1. Ru1 Ti1 Zr2 in #139: r²SCAN volume 19 Å³/atom
2. Au2 Pt1 Zn3 in #123: optPBE-vdW lowest optical phonon at the zone centre (negative if imaginary) 39.57 cm⁻¹